Computed values

We ran r2SCAN meta-GGA on a (110)-oriented surface of ZrTi2Fe3 (space group P4/mmm) (6.3 Å film) (remark: doubtful) and found that its surface energy is 2.00 J/m^2.
We ran DFT (PBEsol) on Ga substituting for Si (site 3 of 5) in Ge2Si5C (space group P3m1) (1 in 20) and found that its density of states N(E) averaged over approximately EF ± 0.4 eV is 0.121 states/eV per atom.
When a (010)-oriented surface of Fe2P2O7 (space group C2/m) (4.0 Å film) is calculated with optB88-vdW (remark: doubtful: it includes the strain energy of another functional's geometry), the surface energy is 0.93 J/m^2.
When a (10-10)-oriented surface of Au5Cu (space group P-62m) (12.7 Å film) is calculated with WC, the density of states N(E) averaged over approximately EF ± 0.2 eV is 0.274 states/eV per atom.
We ran DFT-LDA on neutral Li_i in MoTiTe4 (space group P-6m2) (24-atom cell, from the pure elements) (remark: doubtful: it includes the strain energy of another functional's geometry) and found that its defect formation energy is -1.41 eV.
When a (100)-oriented surface of Ni7Ge2Si (space group I4/mmm) (3.6 Å film) is calculated with HISS, the work function φ is 4.87 eV.
We ran DFT (PBEsol) on the (311) surface of Cr (space group Im-3m) (3.8 Å film) (remark: doubtful) and found that its density of states N(E) averaged over approximately EF ± 0.2 eV is 1.069 states/eV per atom, its spin polarization near EF is 26.57 % and its largest single-site spin moment (m_max) is 1.528 μB.
We ran HSE06 hybrid DFT on a (110) film of IrCoAl2 (about 10 Å thick, with Si for the outermost Al) and found that its calculated band gap Eg is 0.00 eV.
In experiments on undoped CuAlS2 (chalcopyrite, I-42d), the band gap is 3.5 eV. We ran HSE06 hybrid DFT on Hg_Cu in chalcopyrite CuAlS2 (space group I-42d) (10% Hg) and found that its calculated largest gap near EF is 1.770 eV, its calculated HOMO-LUMO gap is 0.556 eV, its cell spin magnetic moment is 1 μB and its largest single-site spin moment (m_max) is 0.292 μB.
When Se substituting for At (site 2 of 3) in K4NaAt5 (space group R-3m) (1 in 15) is calculated with rVV10, the cell spin magnetic moment is 1 μB and the largest single-site spin moment (m_max) is 0.453 μB.
When a (11-20)-oriented surface of Rb3OI (space group P6_3/mmc) (11.6 Å film) is calculated with r2SCAN meta-GGA, the calculated Eg^dir is 0.753 eV.
We ran r2SCAN+D3(BJ)-ATM on neutral V_Br (3-fold site) in Cs2ThBr5I (space group I4mm) (36-atom cell) and found that its calculated largest gap near EF is 3.396 eV and its calculated HOMO-LUMO gap is 0.563 eV.